Calculations on orthorhombic CoNiAgO₄ (No. 57) (temperature: 300) with Boltzmann equation in the hybrid HSE06 yield a mean width of the phonons, as a share of their frequency, in HSE06 at 300 K of 1.0 % and a share of the lattice thermal conductivity that is tunnelling between modes at 300 K by the Boltzmann equation in HSE06 of 0.79 %. With Boltzmann equation in the hybrid HSE06, we obtain for Mg4CrS5 (Cc) (temperature: 300) a mean width of the phonons, as a share of their frequency, in HSE06 at 300 K of 1.9 %. Calculations on triclinic MnCuF₆ (No. 2) (temperature: 300) with Boltzmann equation in the hybrid HSE06 yield a mean width of the phonons, as a share of their frequency, in HSE06 at 300 K of 3.6 % and a share of the lattice thermal conductivity that is tunnelling between modes at 300 K by the Boltzmann equation in HSE06 of 10.21 %. With Boltzmann equation in the hybrid HSE06, we obtain for rhombohedral Mn₄HgBa₆O₁₅ (No. 155) (temperature: 300) a mean width of the phonons, as a share of their frequency, in HSE06 at 300 K of 5.1 % and a share of the lattice thermal conductivity that is tunnelling between modes at 300 K by the Boltzmann equation in HSE06 of 37.48 %. Calculations on monoclinic VPt₂O₆ (No. 12) (temperature: 300) with Boltzmann equation in the hybrid HSE06 yield a mean width of the phonons, as a share of their frequency, in HSE06 at 300 K of 0.8 % and a share of the lattice thermal conductivity that is tunnelling between modes at 300 K by the Boltzmann equation in HSE06 of 0.42 %. With Boltzmann equation in the hybrid HSE06, we obtain for La4O4(Se2)(SeO3) (P-1) (temperature: 300) a mean width of the phonons, as a share of their frequency, in HSE06 at 300 K of 13.0 %. Calculations on CuSiO3 (Pnma) (temperature: 300) with Boltzmann equation in the hybrid HSE06 yield a mean width of the phonons, as a share of their frequency, in HSE06 at 300 K of 1.1 % and a share of the lattice thermal conductivity that is tunnelling between modes at 300 K by the Boltzmann equation in HSE06 of 3.47 %. With Boltzmann equation in the hybrid HSE06, we obtain for orthorhombic GaTi₃Ge₃TaO₁₆ (No. 65) (temperature: 300) a mean width of the phonons, as a share of their frequency, in HSE06 at 300 K of 2.8 %. Calculations on orthorhombic WCuBa₂O₆ (No. 36) (temperature: 300) with Boltzmann equation in the hybrid HSE06 yield a mean width of the phonons, as a share of their frequency, in HSE06 at 300 K of 3.3 % and a share of the lattice thermal conductivity that is tunnelling between modes at 300 K by the Boltzmann equation in HSE06 of 19.83 %. With Boltzmann equation in the hybrid HSE06, we obtain for Cu3O4 (P4/m) (temperature: 300) a mean width of the phonons, as a share of their frequency, in HSE06 at 300 K of 0.8 % and a share of the lattice thermal conductivity that is tunnelling between modes at 300 K by the Boltzmann equation in HSE06 of 0.27 %. Calculations on monoclinic CaB₂O₄ (No. 15) (temperature: 300) with Boltzmann equation in the hybrid HSE06 yield a mean width of the phonons, as a share of their frequency, in HSE06 at 300 K of 4.0 % and a share of the lattice thermal conductivity that is tunnelling between modes at 300 K by the Boltzmann equation in HSE06 of 17.84 %. Calculations on rhombohedral NiBaO₃ (No. 166) with Boltzmann equation in the hybrid HSE06 yield a mean width of the phonons, as a share of their frequency, in HSE06 at 300 K of 8.3 %. Calculations on rhombohedral Ti₃FeCu₃ErO₁₂ (No. 148) (temperature: 300) with Boltzmann equation in the hybrid HSE06 yield a mean width of the phonons, as a share of their frequency, in HSE06 at 300 K of 6.5 % and a share of the lattice thermal conductivity that is tunnelling between modes at 300 K by the Boltzmann equation in HSE06 of 46.17 %. Calculations on triclinic Zn₈BeAs₆ (No. 2) (temperature: 300) with Boltzmann equation in the hybrid HSE06 yield a mean width of the phonons, as a share of their frequency, in HSE06 at 300 K of 8.2 %.